First-principles data

W2C in P-31m, (11-20) surface, 10.4 Å film / HSEsol (remark: doubtful: it includes the strain energy of another functional's geometry) / surface energy: 3.83 J/m2
Al2NP in #115, neutral Cu_i, 32-site supercell, all Δμ = 0 relative to the elemental phases / optB88-vdW (remark: doubtful: it includes the strain energy of another functional's geometry) / defect formation energy: 1.72 eV
Fe2Pd8Ag in #12, (1 0 0) slab, 6.6 Å thick film / DFT-r2SCAN / net moment: 0.87 μB/atom
SrHf3As4 in #194, Ti_Hf (site 2 of 2), 1 of 18 replaced / DFT-PBEsol / substitution energy: 0.42 eV
Fe5Pt2PdNi2 in Pmmm, (110) surface, 8.5 Å film / DFT-r2SCAN (remark: doubtful) / spin polarisation near the Fermi level: -64.13 %
VNbO4 in #51 / r2SCAN+D3(BJ) / net moment: 0.33 μB/atom
LaRh2CoGa4 in R-3m, (11-20) surface, 4.2 Å film / DFT-PBEsol / surface energy: 1.42 J/m2
NbAu2Ag, (110)-cut slab, approximately 8 Å thick, with Zn on the outermost Ag sites / DFT-PBEsol / mean distance to the nearest neighbour: 2.790 Å / height between the outermost atoms: 6.065 Å / distance from a replaced site to the nearest atom of the rest of the film: 2.775 Å
Cs6AgAuO2 in P-6m2 / DFT-r2SCAN / energy of formation: -0.78 eV/atom
La4Cu4O4SSe3 in #99, Gd_La (site 3 of 3), 1 of 8 replaced / DFT-PBEsol / net spin moment of the cell: 7 μB / largest spin moment on one atom: 6.829 μB
TiRh5Ga4 in #123, (1 0 1) slab, 11.5 Å thick film / DFT-PBEsol / work function: 4.31 eV
Tl2O in #166 / DFT-HSE06 / calculated widest gap near the Fermi level: 0.993 eV / calculated gap between filled and empty levels: 0.993 eV